DFT results

crystal  space group  case  method  remark  result
gas-phase ligand-exchange reaction NbF5 + Al(CH3)3 → Nb(CH3)F4 + Al(CH3)2F  -  -  ωB97M-V//ωB97X-D3(BJ)  not checked against measurements  reaction enthalpy at 298 K -43.3 kJ/mol; Gibbs energy of reaction at 100 °C and 1 bar -50.4 kJ/mol; Gibbs energy of reaction at 200 °C and 1 bar -52.4 kJ/mol; Gibbs energy of reaction at 300 °C and 1 bar -54.5 kJ/mol; Gibbs energy of reaction at 400 °C and 1 bar -56.5 kJ/mol
amorphous 2:1:3 indium-gallium-zinc oxide  -  O atom (bonded to 1 In, 1 Ga and 2 Zn; 2.58 Å from the defect) at interstitial H (charge -1; as H on metal; nearest metals Zn at 1.6 Å, Zn at 1.9 Å, Zn at 2.8 Å, Zn at 3.0 Å and In at 3.1 Å)  r²SCAN  such values missed their lab check; a learned potential made the glass; the structure isn't a minimum in HSE06; usually not the lowest form at this charge  quadrupole coupling C_Q of ¹⁷O 2.47 MHz; field-gradient asymmetry η 0.67
SiIN(C(CH3)(NCH3))(CH3) adsorbed on Si-terminated IrSi(011) (axes b < a < c)  -  -  rev-vdW-DF2  -  net Bader charge on the adsorbate 0.48 e; work function change on adsorption (one adsorbate per 1.57 nm²) -1.01 eV; highest harmonic wavenumber of the adsorbate 3084 cm-1
gas-phase reaction Al(dmap)I2 → Al(CH3NCH2CH(CH3)O)I2 + CH3  -  dmap: 1-dimethylamino-2-propoxide  rev-vdW-DF2//PBE0-D3(BJ)  not checked against measurements  reaction enthalpy at 298 K 299.0 kJ/mol
wurtzite Al0.67Sc0.33N(0001) film sandwiched between Ti-terminated TiN(111) electrodes under short-circuit conditions  -  8 cation planes thick, ordered alloy with zigzag chains of the rarer cation, rock-salt TiN strained to fit the film, abrupt single-domain model, with 1/3 N removed for each outermost cation at its top interface, polarized away from the top interface, at the interface that the polarization points away from  r2SCAN+rVV10  not checked against measurements; the electrode is strained by up to 5.6%  areal density of contacts from the film's Sc to the electrode's Ti 14.5 per nm²; shortest length of contacts from the film's Sc to the electrode's Ti 2.64 Å; mean length of contacts from the film's Sc to the electrode's Ti 3.11 Å
the reaction Si3H8* → SiH3SiH2SiH2* + H* on Si-terminated CoSi2(111)  -  -  harmonic transition-state theory on optB88-vdW//rev-vdW-DF2  the same calculation in rev-vdW-DF2 missed its lab check on barriers; an adsorbed state has a lower form, perhaps behind a barrier; the saddle is mainly another motion than the bond's breaking  log10 of the forward rate constant in s⁻¹ (200 °C) 9.0; log10 of the forward rate constant in s⁻¹ (300 °C) 9.6; log10 of the forward rate constant in s⁻¹ (400 °C) 10.0
cubic boron arsenide  F-43m, cubic  B-site vacancy (V_B), net spin 3 μB at charge 0 and 2 μB at charge -1  HSE06  the spin is unsure; such values missed their lab check  relaxation energy (charge 0, from the geometry of charge -1) 0.17 eV; Huang Rhys factor (charge 0, from the geometry of charge -1) 7.9; effective phonon energy (charge 0, along the 0/-1 configuration coordinate) 21 meV; relaxation energy (charge -1, from the geometry of charge 0) 0.14 eV; Huang Rhys factor (charge -1, from the geometry of charge 0) 7.3; effective phonon energy (charge -1, along the 0/-1 configuration coordinate) 20 meV
cubic magnesia  Fm-3m, cubic  knocked-on oxygen atom, bonded to 6 Mg, 184-atom cell at 0 K, kicked along [0.2 -0.44 1], 26° from pointing at a bonded neighbour, on a line that passes 0.8 Å from the Mg atom 4.6 Å ahead  r2SCAN molecular dynamics  -  farthest excursion of the struck atom (after a recoil of 39.1 eV) 3.58 Å; farthest excursion of the struck atom (after a recoil of 42.8 eV) 3.62 Å
orthorhombic RuNbB  Pmma, orthorhombic  r2SCAN structure, axes b < c < a  r2SCAN + Boltzmann transport with a constant relaxation time  this method missed its lab check on Hall coefficients for a constant mean free path; a component's sign depends on the scattering that is assumed; so anisotropic that a polycrystal's value can lie far from the mean  ordinary weak-field Hall coefficient at 295 K (negative if electron-like) (field along a) 1.36 ×10⁻¹⁰ m³/C; ordinary weak-field Hall coefficient at 295 K (negative if electron-like) (field along b) -9.85 ×10⁻¹⁰ m³/C; ordinary weak-field Hall coefficient at 295 K (negative if electron-like) (field along c) -2.32 ×10⁻¹⁰ m³/C; ordinary weak-field Hall coefficient at 295 K (negative if electron-like) (averaged over directions) -3.60 ×10⁻¹⁰ m³/C
amorphous In2O3 (a-In2O3)  -  O atom (bonded to 4 In at 2.10 to 2.29 Å), defect-free, quenched sample 1  r²SCAN  such values missed their lab check; a learned potential made the glass  quadrupole coupling C_Q of ¹⁷O 2.77 MHz; field-gradient asymmetry η 0.54
RhAl  Pm-3m  Al on Rh's site paired with one Rh vacancy  RPBE  the same calculation in r2SCAN missed its lab check on diffusion in compounds  migration barrier 3.18 eV; activation energy of diffusion, formation plus migration (stoichiometric crystal at 300 °C) 6.59 eV
4H-SiC(0001), with one H on each top Si atom, after adsorbing 6.1 HCl per nm²  -  0.98 nm² cell  r2SCAN+rVV10  a rebuilt layer, which a real surface needn't reach; on the hexagonally stacked one of this polytype's two terraces  mean Bader charge (added Cl bonded to 1 Si) -0.78 e; mean Cl-Si bond length (added Cl bonded to 1 Si) 2.058 Å
polar Pca2₁ phase of HfO2 with 6.25 cat.% Er and compensating vacancies on 1.56% of O sites  -  (001) film at 0% biaxial strain, one quasi-random Hf30Er2O63 cell  r2SCAN+rVV10  not checked against measurements  mean static permittivity (at fixed strain) 20.9; static permittivity normal to the film (at fixed strain) 21.9; mean optical permittivity 4.67; static permittivity along the long axis a (at fixed strain) 18.6; static permittivity along b (at fixed strain) 22.2; static permittivity along the polar axis c (at fixed strain) 21.9
Zr2Sb  I4/mmm  r2SCAN structure  r2SCAN with spin–orbit coupling + Boltzmann transport with a constant mean free path  not checked against measurements  transverse orbital magnetoresistance Δρ/ρ (averaged over three axes, with field times mean free path at 100 T nm) 2.1 %; transverse orbital magnetoresistance Δρ/ρ (averaged over three axes, with field times mean free path at 1000 T nm) 59 %; longitudinal orbital magnetoresistance Δρ/ρ (averaged over three axes, with field times mean free path at 100 T nm) 0.98 %; longitudinal orbital magnetoresistance Δρ/ρ (averaged over three axes, with field times mean free path at 1000 T nm) 19 %
gas-phase reaction SiF3(O2CH) → SiF3 + O2CH  -  -  a collision-limit estimate on r2SCAN-D4//PBE0-D3(BJ)  not checked against measurements  log10 of an upper bound on the high-pressure rate constant in s⁻¹ (200 °C) -33.1; log10 of an upper bound on the high-pressure rate constant in s⁻¹ (300 °C) -24.0; log10 of an upper bound on the high-pressure rate constant in s⁻¹ (400 °C) -17.6
the gas-phase dissociative electron attachment e⁻ + Hf(OH) → Hf + OH⁻  -  -  CCSD(T)//ωB97X-D3(BJ)  not checked against measurements; an atom's spin-orbit lowering may be too small  thermochemical threshold energy at 0 K 3.96 eV